Task: estimate the RPBE result for Mn substituting for Ru at the Σ5 (310)[001] symmetric tilt grain boundary in CsCl-type RuAl (1.18 solute atoms per nm²) (remark: not checked against measurements).
Answer: segregation energy from the same sort of site in bulk RuAl (negative if bound) (most stable site) -0.34 eV